{"formula": "AlAgZr2", "sg": "P4/mmm", "case": "+1% uniaxial strain along [110]", "xc": "r²SCAN", "average lateral strain [%]": -0.322}